Calculated properties

1. Ca1 Cl6 Co1 Na2 (R3, rhombohedral): r2SCAN+U formation energy -1.94 eV per atom
2. Al9 Ir2 La1 (I41/amd, tetragonal): DFT-r2SCAN permittivity at 633 nm (ε1) 0.44, permittivity at 633 nm (ε2) 27